L12 MnNi$_{3}$, Mo substitutional on Mn (MoMn), 1 of 8 replaced | GGA-PBEsol | substitution energy -0.13 eV